compound & method & remark & theoretical E$_{gap}$ [eV] \\
\hline
R-phase BiFeO$_{3}$ & LDA+U & not the ground state & 1.48 \\